First-principles data

Compound, Symmetry, Method, Mean distance from the Bi site to its 8 nearest neighbours [Å]
NaLiBi2Hf4O12, Pm, r²SCAN, 2.520